DFT results

compound & space group & case & method & remark & ω_max(Γ) [cm⁻¹] \\
\hline
Ti4HfC4 & I4/m & - & r2SCAN & without LO-TO splitting & 652 \\
Li4CaAs2 & R-3m & - & PBEsol & without LO-TO splitting & 445 \\
Co2CuAl3 & Cmmm & - & r2SCAN & without LO-TO splitting & 366 \\
Cd2HgZn3S6 & P3m1 & -1% biaxial strain in the (10-10) plane & PBEsol & without LO-TO splitting & 341 \\